monoclinic LaSO₃Cl (P2₁/m) by DFT-PBEsol (remark: doubtful) -> mh* (harmonic average over directions) 6.275 m0
Sn2PbSiO8 (Cmmm) by DFT (LDA) -> mh* (harmonic average over directions) 1.562 m0